1. interstitial B at the Σ3 (111)[1-10] symmetric tilt grain boundary in bcc W, one B atom per 0.17 nm² of boundary, pulled along its normal at 0 K with the lateral lattice held, 30-site bicrystal 4.5 Å across at its narrowest with boundaries 14 Å apart, strain counted from the clean bicrystal's length: r²SCAN (remark: not fully relaxed) centre-to-nearest-nucleus radius of the biggest void at 24% elongation 2.7 Å, largest lateral slip between neighbouring atoms (at 24% strain) 2.8 Å
2. Σ9 (221)[1-10] symmetric tilt grain boundary in CsCl-type NiAl, pulled along its normal at 0 K with the lateral lattice held, 56-site bicrystal 4.0 Å across at its narrowest with boundaries 14 Å apart, 450 eV cutoff, strain counted from the clean bicrystal's length: r²SCAN (remark: a lower structure of the boundary may exist; not fully relaxed) centre-to-nearest-nucleus radius of the biggest void at 21% elongation 2.8 Å, largest lateral slip between neighbouring atoms (at 21% strain) 1.4 Å
3. Ga segregated to a substitutional site at the Σ5 (210)[001] STGB in fcc Al, one Ga atom per 0.18 nm² of boundary, pulled along its normal at 0 K with the lateral lattice held, 32-site bicrystal 4.0 Å across at its narrowest with boundaries 15 Å apart, strain counted from the clean bicrystal's length: r²SCAN (remark: not fully relaxed) centre-to-nearest-nucleus radius of the biggest void at 15% elongation 3.2 Å, largest lateral slip between neighbouring atoms (at 15% strain) 2.8 Å
4. C at an interstitial site in the Σ3(111)[1-10] symmetric tilt grain boundary of bcc Mo, one C atom per 0.17 nm² of boundary, pulled along its normal at 0 K with the lateral lattice held, 30-site bicrystal 4.5 Å across at its narrowest with boundaries 14 Å apart, strain counted from the clean bicrystal's length: r²SCAN (remark: not fully relaxed) centre-to-nearest-nucleus radius of the biggest void at 27% elongation 2.8 Å, largest lateral slip between neighbouring atoms (at 27% strain) 1.3 Å